Within OFR2, Cu2AlGaTe4 (C2) (remark: doubtful: it includes the strain energy of another functional's geometry) is found to have a ΔH_mix relative to CuGaTe2 (I-42d) and CuAlTe2 (I-42d) of 0.708 meV atom⁻¹.